Computed values

We ran DFT-PBEsol on TaNbVCN2 [Pm, monoclinic] and found that its average nearest-neighbor distance around N (CN = 5) is 2.091 Å and its average nearest-neighbor distance around C (CN = 5) is 2.106 Å.